Crystal  Symmetry  System  Theory  Remark  Substitution energy [eV]
LiBaP  P31m  point defect Ge_P (next to 3 Ba and 6 Li), 1 in 9  r²SCAN+rVV10  -  2.08
NaCl-type NaBr  -  point defect Hg_Na, 1 in 16  PBE+D3(BJ)  doubtful: it includes the strain energy of another functional's geometry  3.39
rock-salt LiF  -  point defect Cl_F, 1 in 27  r2SCAN  -  3.72
SnGeSeTe  R3m  point defect S_Te, 1 in 7  LDA  doubtful: it includes the strain energy of another functional's geometry  -0.38
InAl3N4  P3m1  point defect Cd_In, 1 in 4  PBE  doubtful  1.79
2H-SnS2  P-3m1  Hf substituting for Sn, 1 in 9  PBEsol  doubtful: it includes the strain energy of another functional's geometry  -2.82
NiCuAl3  P3m1  point defect Fe_Ni (site 3 of 3), 1 in 9  MACE-MPA-0 (machine-learned potential)  -  0.52
2H-WS2  P63/mmc  vanadium incorporated on the W sublattice, under +4.5% of biaxial strain in the (0001) plane, 1 in 8  optB88-vdW  doubtful: it includes the strain energy of another functional's geometry  -0.33
PtTe  R-3m  Sb substituting for Te, 1 in 14  MACE-MPA-0 (machine-learned potential)  doubtful: it includes the strain energy of another functional's geometry  0.28
Cu2HgBr4  I-42m  Cd substituting for Hg, 1 in 5  PBEsol  -  -1.01
V2Si3C5  P3m1  point defect Sb_Si (site 2 of 3), 1 in 12  PET-OMat-S (machine-learned potential)  -  3.18
AlGa3N4  P3m1  point defect O_N (site 4 of 4), 1 in 16  r2SCAN  -  -0.37
TaNb2N3  P-6m2  point defect Sb_Nb, 1 in 8  RPBE  doubtful: it includes the strain energy of another functional's geometry  5.97
Au4SnBi  R3  point defect Pb_Bi, 1 in 4  PBE  -  -0.06
MgZnGe2O6  R3  point defect Au_Zn, 1 in 4  SevenNet-0+D3(BJ) (machine-learned potential)  -  4.18
Co3RhAl4  Im-3m  In substituting for Al, 1 in 16  PBE  -  2.10
TiTaC  Imma  vanadium incorporated on the Ti sublattice, 1 in 8  PBEsol  -  0.50
Mo2SSe3  P3m1  point defect As_Se (site 1 of 3), 1 in 12  MACE-MPA-0+D3(BJ) (machine-learned potential)  -  1.24
Mg3Al2O6  R3m  point defect Ag_Mg (site 2 of 3), 1 in 12  PBE  doubtful: it includes the strain energy of another functional's geometry  6.37
zinc-blende SnC  F-43m  Al substituting for Sn, 1 in 16  r2SCAN  -  -0.88
luzonite-type Ga3InP4  -  point defect Zn_Ga, 1 in 12  PBEsol  doubtful  0.79
ZrOsP  P31m  point defect Se_P (next to 6 Os and 3 Zr), 1 in 9  LDA  doubtful: it includes the strain energy of another functional's geometry  2.17
In4Al2As5Sb  P1  point defect Sn_Al (site 1 of 2), 1 in 4  PET-OMat-S (machine-learned potential)  -  0.78
chalcopyrite CuBS2  -  point defect I_S, 1 in 16  PBE+D3  doubtful: it includes the strain energy of another functional's geometry  3.42
SrCuOS  Pm  Se substituting for S (next to 1 Cu), 1 in 8  PET-OMat-S (machine-learned potential)  -  0.23
NaLiAg2Cl4  Pmm2  point defect Cd_Li, 1 in 4  PBEsol  -  2.97
In2PAs  C222  point defect Si_As, under +1% of biaxial strain in the (110) plane ({100} on the underlying cubic axes), 1 in 8  MACE-MPA-0 (machine-learned potential)  -  1.17
CSi3  P3m1  point defect B_Si (site 6 of 6), 1 in 24  PET-OMat-S (machine-learned potential)  -  -1.43
TaMoS4  Pmmn  point defect Se_S (next to 1 Mo and 2 Ta), 1 in 16  PBE+D3(BJ)  -  0.58
SnSi5C6  P3m1  P substituting for Si (site 1 of 5), 1 in 15  PBEsol  doubtful: it includes the strain energy of another functional's geometry  1.68
ε-Fe2N-type W2C  -  point defect S_C (site 1 of 2), 1 in 9  r2SCAN  doubtful: it includes the strain energy of another functional's geometry  2.55
ReSi  P213  point defect Cd_Re, 1 in 16  PET-OMat-S (machine-learned potential)  -  2.31